First-principles data

Calculations on a Ga atom (bonded to 4 As at 2.45 Å; 2.1 Å into the GaAs from the interface) in a stack of coherently strained Al0.25Ga0.75As on GaAs(001) with HSE06 (remark: one small model of the interface; the alloy is an ordered stand-in) yield a net charge on Ga from ground-state IAO population analysis of 0.08 e.
Calculations on a Ga atom (bonded to 4 O at 1.79 to 1.95 Å; 6.1 Å from the defect's centre; 1.1 Å into the amorphous In3GaZn2O8 from the interface) at an O vacancy with added H (charge +3; 0.3 Å into the amorphous HfO2 from the interface) in a stack of amorphous HfO2/amorphous In3GaZn2O8 heterostructure with HSE06 (remark: one small model of the interface; includes a wider rearrangement of the stack; atoms move off their sites; the passivant doesn't stay bonded at the defect) yield a net charge on Ga from ground-state IAO population analysis of 1.00 e.
With HSE06, we obtain for a Ga atom (bonded to 4 N at 1.93 to 1.95 Å; 2.4 Å from the defect's centre; 6.1 Å into the GaN from the interface at the Ga face (0001) of GaN) at interstitial H (charge +1; 5.4 Å into the GaN from the interface at the N face (000-1) of GaN) in a stack of coherently strained Al0.25Ga0.75N on GaN(0001) (remark: one small model of the interface; the alloy is an ordered stand-in) a net charge on Ga from ground-state IAO population analysis of 0.87 e.
With HSE06, we obtain for a Ga atom (bonded to 2 P at 2.39 Å and 2 As at 2.45 Å; 0.7 Å into the GaAs from the interface) in a stack of coherently strained In0.5Ga0.5P on GaAs(001) (remark: one small model of the interface; the alloy is an ordered stand-in) a net charge on Ga from ground-state IAO population analysis of 0.11 e.
With HSE06, we obtain for a Ga atom (bonded to 5 O at 1.82 to 2.03 Å; 4.1 Å from the defect's centre; 2.2 Å into the amorphous InGa3Zn2O8 from the interface) at C on O's site with added H (charge +4; spin moment 1 μB; 1.0 Å into the amorphous InGa3Zn2O8 from the interface) in a stack of amorphous HfO2 on amorphous InGa3Zn2O8 (remark: one small model of the interface; includes a wider rearrangement of the stack; atoms move off their sites; a lower structure may be missing) a net charge on Ga from ground-state IAO population analysis of 1.02 e.
With HSE06, we obtain for a Ga atom (bonded to 4 N at 1.95 to 1.96 Å; 6.0 Å into the Al0.25Ga0.75N from the interface at the Ga face (0001) of Al0.25Ga0.75N) in a stack of Al2O3 on (0001) Al0.25Ga0.75N (remark: one small model of the interface; the glass has partly ordered) a net charge on Ga from ground-state IAO population analysis of 0.85 e.
Calculations on a Ga atom (bonded to 4 O at 1.83 to 1.89 Å; 2.6 Å from the defect's centre; 0.8 Å into the amorphous InGaZnO4 from the interface) at an O vacancy with added 2 H (charge +4; 1.8 Å into the amorphous InGaZnO4 from the interface) in a stack of amorphous Al2O3/amorphous InGaZnO4 heterostructure with HSE06 (remark: one small model of the interface; includes a wider rearrangement of the stack; atoms move off their sites; the passivant doesn't stay bonded at the defect; the defect has rebonded away from its first site) yield a net charge on Ga from ground-state IAO population analysis of 1.14 e.
With HSE06, we obtain for a Ga atom (bonded to 5 O at 1.89 to 2.04 Å; 2.2 Å into the β-Ga2O3 from the interface) in a stack of amorphous SiO2 on β-Ga2O3(010) (remark: one small model of the interface) a net charge on Ga from ground-state IAO population analysis of 1.15 e.
Calculations on a Ga atom (bonded to 4 N at 1.89 to 1.95 Å; 1.7 Å into the GaN from the interface at the N face (000-1) of GaN) in a stack of Al2SiO5 on (0001) GaN with HSE06 (remark: one small model of the interface) yield a net charge on Ga from ground-state IAO population analysis of 0.86 e.
Calculations on a Ga atom (bonded to 3 N at 1.99 to 2.03 Å and 1 Al at 2.69 Å; 1.6 Å from the defect's centre; 0.7 Å into the GaN from the interface at the Ga face (0001) of GaN) at an O vacancy (charge 0; 0.8 Å into the amorphous Al2O3 from the interface at the Ga face (0001) of GaN) in a stack of Al2O3 on (0001) GaN with HSE06 (remark: one small model of the interface; the glass has partly ordered) yield a net charge on Ga from ground-state IAO population analysis of 0.46 e.
With HSE06, we obtain for a Ga atom (bonded to 3 O at 1.80 to 1.82 Å and 1 F at 1.88 Å; bonded to the added F; 3.3 Å into the amorphous InGaZnO4 from the interface) at an O vacancy with added F (charge +1; 2.6 Å into the amorphous InGaZnO4 from the interface) in a stack of amorphous HfO2/amorphous InGaZnO4 heterostructure (remark: one small model of the interface; includes a wider rearrangement of the stack) a net charge on Ga from ground-state IAO population analysis of 1.16 e.
With HSE06, we obtain for a Ga atom (bonded to 1 H at 1.53 Å and 3 N at 1.96 to 1.99 Å; 0.7 Å into the GaN from the interface at the Ga face (0001) of GaN) in a stack of SiO2 on the polar planes of GaN (remark: one small model of the interface) a net charge on Ga from ground-state IAO population analysis of 0.66 e.
With HSE06, we obtain for a Ga atom (bonded to 4 P at 2.36 Å; 8.2 Å into the GaP from the interface) in a stack of pseudomorphic GaP on Si(001) (remark: one small model of the interface) a net charge on Ga from ground-state IAO population analysis of 0.13 e.
Calculations on a Ga atom (bonded to 1 H at 1.74 Å and 3 O at 1.79 to 1.82 Å; bonded to the added H; 0.6 Å into the β-Ga2O3 from the interface) at an O vacancy with added H (charge +1; 1.0 Å into the β-Ga2O3 from the interface) in a stack of non-crystalline Al2O3 on the (-201) plane of beta-phase Ga2O3 with HSE06 (remark: one small model of the interface; the glass has partly ordered) yield a net charge on Ga from ground-state IAO population analysis of 1.06 e.
Calculations on a Ga atom (bonded to 4 O at 1.81 to 1.90 Å; 0.4 Å into the amorphous In3GaZn2O8 from the interface) in a stack of amorphous Al2O3 on amorphous In3GaZn2O8 with HSE06 (remark: one small model of the interface) yield a net charge on Ga from ground-state IAO population analysis of 1.11 e.
Calculations on a Ga atom (bonded to 5 O at 1.82 to 2.17 Å; 5.7 Å into the amorphous InGaZnO4 from the interface) in a stack of atomistic model 2 of the all-amorphous SiO2-on-InGaZnO4 stack with HSE06 (remark: one small model of the interface) yield a net charge on Ga from ground-state IAO population analysis of 1.09 e.